We ran rev-vdW-DF2//r2SCAN+rVV10 on the reaction O-GaMe2* + AcOH → O-GaMe(OAc)* + CH4 (co-reactant's ligand exchange; following O-H* + GaMe3 → O-GaMe2* + CH4; the grafted Ga is bonded to one O and one OH of the surface) on (101) surface of α-cristobalite SiO2 with 4.9 Q³ silanols per nm² (1.63 nm² surface cell) (remark: not checked against measurements; includes a rearrangement after desorption) and found that its energy change on desorption of the product molecule (adsorbed → gas) is -0.19 eV.